First-principles data

At the DFT (r2SCAN) level, orthorhombic ordered Mg0.5Zn0.5O (space group Pmn2_1, #31) ((001) plane strained biaxially by +0.8%) shows an energy relative to the unstrained structure of 0.635 meV atom⁻¹ and an avg. in-plane stress (+ = tension) of 1.058 GPa.

At the PET-OMAD-S (machine-learned potential) level, tetragonal Al2CO (space group P-4m2, #115) (+2% equibiaxial strain in (001), other strain components zero) shows an energy relative to the unstrained structure of 10.50 meV atom⁻¹ and an avg. in-plane stress (+ = tension) of 7.278 GPa.

At the DFT-PBEsol level, tetragonal ordered BaSe0.75Te0.25 (space group I4/mmm, #139) (+1% [110] uniaxial strain) shows an energy relative to the unstrained structure of 0.494 meV atom⁻¹ and a σ (uniaxial, tension positive) of 0.431 GPa.

At the DFT-PBEsol level, rhombohedral In3N7Sc4 (space group R3m, #160) (-4.5% [0001] uniaxial strain) shows an energy relative to the unstrained structure of 25.21 meV atom⁻¹ and a σ (uniaxial, tension positive) of -14.94 GPa.

At the HISS level, BaCa3Ge8 (space group R32) (-3% uniaxial strain along [0001]) shows an energy relative to the unstrained structure of 6.712 meV atom⁻¹ and a σ (uniaxial, tension positive) of -2.943 GPa.

According to DFT (r2SCAN), orthorhombic BeHgMgS3 (space group Imm2, #44) ((001) plane strained biaxially by -1.5%) has an energy relative to the unstrained structure of 2.277 meV atom⁻¹ and an avg. in-plane stress (+ = tension) of -1.205 GPa.

At the optPBE-vdW level, tetragonal Cs2H4Pd (space group P4_2/mnm, #136) (+1.2% [001] uniaxial strain) shows an energy relative to the unstrained structure of 0.075 meV atom⁻¹ and a σ (uniaxial, tension positive) of 0.151 GPa.

According to DFT (r2SCAN), trigonal ordered ZnS0.5Te0.5 (space group P3m1, #156) (+3% strain along the [11-20] axis, no transverse cell relaxation) has an energy relative to the unstrained structure of 6.282 meV atom⁻¹ and a σ (uniaxial, tension positive) of 2.712 GPa.

At the SCAN+rVV10 level, trigonal AcHgIO6 (space group P312, #149) (+3% equibiaxial strain in (0001), other strain components zero) shows an energy relative to the unstrained structure of 25.02 meV atom⁻¹ and an avg. in-plane stress (+ = tension) of 8.299 GPa.

At the MACE-MPA-0 (machine-learned potential) level, rhombohedral AlGa3N3P (space group R3m, #160) (+2% equibiaxial strain in (0001), other strain components zero) shows an energy relative to the unstrained structure of 8.720 meV atom⁻¹ and an avg. in-plane stress (+ = tension) of 4.976 GPa.

According to DFT-PBEsol, BeZnO2 (space group I-42d) (+1% biaxial strain in the (100) plane) has an energy relative to the unstrained structure of 0.970 meV atom⁻¹ and an avg. in-plane stress (+ = tension) of 2.148 GPa.

At the PET-MAD-S 1.6 (machine-learned potential) level, Nb2GaC MAX phase (space group P63/mmc) (+2.4% biaxial strain in the (11-20) plane, other dimensions held) shows an energy relative to the unstrained structure of 20.05 meV atom⁻¹ and an avg. in-plane stress (+ = tension) of 8.921 GPa.